{"compound": "clean copper (111) surface", "system": "reaction Ta(NtBu)(NMe2)3 → C10H26N4Ta* + H* (by C-H scission; Ta(NtBu)(NMe2)3 = (tert-butylimido)tris(dimethylamido)tantalum) at a full inhibitor layer of butanethiol (bound by BuSH → C4H9S* + ½ H2; 6.1 per nm²), 1.48 nm² periodic slab model", "method": "r2SCAN+rVV10", "remark": "not checked against measurements; a surface atom is drawn up, over an unknown barrier; from a constrained structure, not a true saddle", "transition-state energy relative to the separated reactants [eV]": 3.51, "activation barrier relative to the adsorbed state [eV]": 4.07, "ETS(inhibited) − ETS(uninhibited), each at its best site [eV]": 4.52}
{"compound": "clean tungsten (110) surface", "system": "reaction ZrCp(NMe2)3 → C11H22N3Zr* + H* (by C-H scission; ZrCp(NMe2)3 = (cyclopentadienyl)tris(dimethylamido)zirconium) at a full inhibitor layer of (dimethylamino)trimethylsilane (bound by SiMe3(NMe2) → SiC5H14N* + ½ H2; 2.0 per nm²), less one molecule per cell,, 1.48 nm² periodic slab model", "method": "r2SCAN+rVV10", "remark": "not checked against measurements", "reaction energy from the separated reactants to the adsorbed products [eV]": -2.63}
{"compound": "β-Si3N4(0001) with 6.0 OH and 6.0 NH per nm², carrying the product of O-H* + Mo(NtBu)2(NMe2)2 → O-Mo(NtBu)2(NMe2)* + HNMe2", "system": "reaction Mo(NtBu)2(NMe2)* + H2 → MoH(NtBu)2* + HNMe2, 1.50 nm² cell", "method": "r2SCAN+rVV10", "remark": "the precursor's own reaction is doubtful; the reference surface relaxed to a lower form; the slab has a lower form", "Mo-H distance of the bond formed in the reaction, in the product geometry [angstrom]": 1.71}
{"compound": "bare amorphous HfO2", "system": "reaction RuCp2 → Ru(C5H5)* + C5H5* (RuCp2 = bis(cyclopentadienyl)ruthenium), 1.19 nm² cell", "method": "r2SCAN+rVV10", "remark": "this method missed its lab check on barriers; an approximate top, which may be no true saddle; one patch of a glass that a learned potential made", "activation barrier relative to the adsorbed state [eV]": 1.76, "transition-state energy relative to the separated reactants [eV]": 0.55}
{"compound": "clean platinum (111) surface", "system": "HfCl4 adsorbed on a full inhibitor layer of butylphosphonic acid (bound by BuPO3H2 → PC4H10O3* + ½ H2; 4.8 per nm²), less one molecule per cell,, 1.67 nm² periodic slab model", "method": "transition-state theory on r2SCAN+rVV10", "remark": "not checked against measurements; the reference layer relaxed to a lower form; with estimated vibrations", "molecular desorption activation energy from the local Arrhenius slope at 250 °C [eV]": 2.53, "log₁₀ of the Arrhenius prefactor for desorption of the intact molecule, in s⁻¹, at 250 °C": 17.2, "log10(k_des/s⁻¹) for molecular desorption at 150 °C": -13.0, "log10(k_des/s⁻¹) for molecular desorption at 250 °C": -7.2, "log10(k_des/s⁻¹) for molecular desorption at 350 °C": -3.3}
{"compound": "(0001) face of 4H-SiC with a single hydrogen atom on every outermost silicon", "system": "reaction Si-H* + MoF6 → Si-F* + MoHF5, 0.98 nm² periodic slab model", "method": "optB88-vdW//r2SCAN+rVV10", "remark": "not checked against measurements; on the hexagonally stacked one of this polytype's two terraces", "reaction energy from the separated reactants to the adsorbed products [eV]": -0.39, "reaction energy to the fully separated products, referenced to the separated reactants [eV]": 0.02, "ΔE_des (gaseous product) [eV]": 0.41}
{"compound": "amorphous WO3 with 4.1 OH per nm² (a model of tungsten's native oxide)", "system": "reaction O-H* + MoCl5 → O-MoCl4* + HCl at a full inhibitor layer of acetic acid (bound by AcOH + OH* → C2H3O2* + H2O; 3.4 per nm²), less one molecule per cell,, 1.46 nm² cell", "method": "r2SCAN+rVV10", "remark": "not checked against measurements; a product has no bond to the surface, and might desorb; may be too low, as electrons probably enter the slab's coarsely sampled conduction band; one patch of a glass that a learned potential made", "reaction energy to the fully separated products, referenced to the separated reactants [eV]": 0.46}
{"compound": "bare TiN(100)", "system": "reaction [C2H5S]* + Ru(tmm)(CO)3 → [C2H5S]Ru(tmm)(CO)2* + CO (Ru(tmm)(CO)3 = tricarbonyl(trimethylenemethane)ruthenium) at a full inhibitor layer of diethyl disulfide (bound by Et2S2 → 2 C2H5S*; 2.8 per nm²), 1.78 nm² cell, gas at 10 Pa", "method": "transition-state theory on r2SCAN+rVV10", "remark": "not checked against measurements; a higher saddle may lie on the way; from a constrained structure, not a true saddle; other bonds change too; with estimated vibrations", "log10(k_rev/s⁻¹) at 250 °C": 5.8}